According to r2SCAN+rVV10//rev-vdW-DF2, MoOCl2 adsorbed on Mo(321) (remark: the same calculation in rev-vdW-DF2 missed its lab check; some starts fell apart, so it may be short-lived) has a surface binding energy of the adsorbate, Eb (negative if bound) of -6.58 eV and a formation energy referenced to solid Mo and gas-phase HCl, H2O and H2 of -5.62 eV. At the RPBE//rev-vdW-DF2 level, PF3 adsorbed at the Ni-terminated (100) face of δ-Ni2Si, with axes b < a < c (remark: the same calculation in rev-vdW-DF2 missed its lab check) shows a surface binding energy of the adsorbate, Eb (negative if bound) of -1.16 eV and a reaction energy to form it from the gases HF, PH3 and H2 of -2.18 eV. According to optB88-vdW//rev-vdW-DF2, NO adsorbed on tetragonal MoSi2(110) with mixed Mo/Si termination (remark: the same calculation in rev-vdW-DF2 missed its lab check; some starts fell apart, so it may be short-lived) has a surface binding energy of the adsorbate, Eb (negative if bound) of -3.19 eV and a reaction energy to form it from the gases NH3, H2O and H2 of 0.91 eV. At the ωB97M-V//r2SCAN+rVV10 level, Hf(OEt)4 adsorbed on amorphous Al2O3 with 7.2 OH per nm² (coverage 0.45 per nm², intact) (remark: not checked against measurements; one small patch, and a learned potential made the glass; counts from the monomer, though the vapour can be largely dimers; the surface is metastable, as it has a lower form; a bond of the surface opens) shows an adsorption energy, negative when adsorption is favourable of -2.95 eV. According to r2SCAN+rVV10, GaMe2Cl adsorbed on α-cristobalite SiO2(101) with 4.9 single silanols per nm² (0.61 intact molecules per nm²) (remark: this method missed its lab check; counts from the monomer, though the vapour can be largely dimers) has an adsorption energy, negative when adsorption is favourable of -1.14 eV. At the rev-vdW-DF2 level, atomic S/TiN(100), clean surface (coverage of 0.86 × 10¹⁴ cm⁻²) (remark: the same calculation in r2SCAN+rVV10 missed its lab check; a bond of the surface opens) shows an adsorption energy, negative when adsorption is favourable of -4.03 eV. According to optB88-vdW//rev-vdW-DF2, Al(acac)(CH3)2 on the Ru(10-11) surface (acac: acetylacetonate) (remark: the same calculation in rev-vdW-DF2 missed its lab check) has a surface binding energy of the adsorbate, Eb (negative if bound) of -2.90 eV and a formation energy referenced to solid Al and gas-phase CH4, H2O and H2 of 1.41 eV. According to HSE06-D3//r2SCAN+rVV10, GaMe3 adsorbed on fluorinated anatase TiO2(101), with 5.2 terminal F and 5.2 bridging F per nm² (0.86 intact molecules per nm²) (remark: not checked against measurements; the program warned about an electronic state; the gap nearly closes, so it's sensitive to the cell and method) has an adsorption energy, negative when adsorption is favourable of -0.44 eV.